First-principles data

PBE gives cubic CdTe an E_f of -0.5 eV per atom. As measured, it has a formation enthalpy of -102 kJ/mol (298 K).
HSE06 predicts that Rb3TaS4 (P-421c) has a calculated bandgap energy of 3.7 eV.
r2SCAN predicts that InBiBa2O6 (I4/mmm, No. 139) has a cell volume per atom of 15 Å³ per atom.
PBE predicts that AuCa (100) (Pnma, No. 62) has an electron work function of 2.5 eV.
RPBE predicts that the (100) surface of Y3SnC (Pm-3m) (remark: on the Y2C side of (100), nearest to Y) has a DFT-RPBE N2 dissociation barrier relative to the adsorbed molecule of 2.15 eV.
HSE06+D3 gives IrPTe (Pbca, No. 61) a calculated bandgap energy of 1.7 eV.
G0W0 with spin-orbit coupling predicts that K5NaI6O18 (P1, No. 1) has a calculated bandgap energy of 5.3 eV.
r2SCAN+rVV10 predicts that Ba3Ir4Sb4 (I-43m) has a cell volume per atom of 25 Å³ per atom.
r2SCAN+rVV10 predicts that WHgO4 (111) (C2/c, No. 15) has a depth of the valence band maximum below the vacuum level in semilocal DFT of 7.62 eV and a depth of the conduction band minimum below the vacuum level in semilocal DFT of 4.94 eV.
r2SCAN predicts that SrCaSi2N4 (I-4) has an E_f of -1.4 eV per atom.
r2SCAN+rVV10 gives Cu2ThAs2 (101) (Pnma, No. 62) a surface energy σ of 1.4 J/m2.
HSE06 gives monoclinic TaRbO3 a calculated minimum direct band gap of 5.27 eV.
r2SCAN+rVV10 predicts that Pb4Hf9C6 (P-3m1, No. 164) has a D_calc of 12.98 g/cc, a decomposition energy (negative if stable) of 25 meV atom⁻¹, an atomization energy per atom of 7.09 eV per atom and a DOS at the Fermi level of 0.34 per eV per atom.
r2SCAN gives CuLa3SiS7 (10-10) (P6_3, No. 173) an E_vac − E_VBM of 5.6 eV.
r2SCAN predicts that the (001) surface of WMnB (Pnma) has a surface energy σ of 3.0 J/m2.
r2SCAN gives Y2Ru2I (P-6m2) a cell volume per atom of 27 Å³ per atom.
PBEsol predicts that SiC: 4H-SiC with 3 C and 1 O added, and 2 Si removed, structure b55e96 has an energy referenced to the starting point of -1.12 eV.
HSE06 predicts that SrYAsS (R3m) has a calculated bandgap energy of 1.1 eV.
r2SCAN predicts that ScBe3AlC3 (R3m) has a D_calc of 3.10 g/cc, a decomposition energy (negative if stable) of 48 meV atom⁻¹ and an atomization energy per atom of 5.63 eV per atom.
r2SCAN+rVV10 gives ThPbI6 (Amm2, No. 38) a cell volume per atom of 38 Å³ per atom.
r2SCAN gives Sn2Ni2La (100) (P4/nmm, No. 129) an adsorption energy of intact CH4 (r²SCAN) of -0.20 eV.
r2SCAN gives In3RhK (210) (Pm-3m, No. 221) a surface energy σ of 0.7 J/m2.
r2SCAN predicts that tantalum-doped WS2 with a dopant concentration of 10^19.8 cm⁻³, grown at 1100 °C and anion share 0.3 (remark: in holes, at the solubility limit) has a common logarithm of the doping limit per cubic centimetre of 20.82.
r2SCAN predicts that SnCuLa (P-6m2, No. 187) has a net spin moment of 0.0 Bohr magnetons per atom.